First-principles data

## electron ionization of gaseous GaCl(NH2) with neutral loss of GaCl to leave NH2⁺ and 2 free electrons
r2SCAN-D4//ωB97X-D3(BJ) results
remark: not checked against measurements
0 K thermochemical limit for the reaction: 12.49 eV

## the gas-phase dissociative electron attachment e⁻ + SiH(OMe)2 → Si(OMe)2 + H⁻
B2GP-PLYP-D3(BJ)//ωB97X-D3(BJ) results
remark: not checked against measurements
0 K thermochemical limit for the reaction: 1.19 eV

## gas-phase dissociative electron attachment e⁻ + InMeCl2 → InCl2⁻ + CH3
r2SCAN-D4//ωB97X-D3(BJ) results
remark: not checked against measurements
0 K thermochemical limit for the reaction: -0.80 eV

## the gas-phase ion-pair formation e⁻ + FeO → Fe⁺ + O⁻ + e⁻
B2GP-PLYP-D3(BJ)//ωB97X-D3(BJ) results
remark: not checked against measurements; the double hybrid and the other functionals disagree; a ground state's spin is unsure
0 K thermochemical limit for the reaction: 9.79 eV

## gas-phase ion-pair formation e⁻ + Ti(C5Me5) → Ti⁺ + C5Me5⁻ + e⁻
B2GP-PLYP-D3(BJ)//ωB97X-D3(BJ) results
remark: not checked against measurements; a ground state's spin is unsure
0 K thermochemical limit for the reaction: 8.82 eV

## gas-phase dissociative electron attachment e⁻ + CoCl2(NHMe2) → CoCl(NHMe2) + Cl⁻
PBE0-D3(BJ)//ωB97X-D3(BJ) results
remark: not checked against measurements
0 K thermochemical limit for the reaction: 0.31 eV

## dissociative electron capture by gaseous BClI to give BI + Cl⁻
CCSD(T)//ωB97X-D3(BJ) results
remark: not checked against measurements
0 K thermochemical limit for the reaction: 0.03 eV

## neutral loss of CO on electron ionization of gaseous RhI(CO)3 (products: RhI(CO)2⁺ + CO + 2 e⁻)
CCSD(T)//ωB97X-D3(BJ) results
remark: not checked against measurements
0 K thermochemical limit for the reaction: 10.23 eV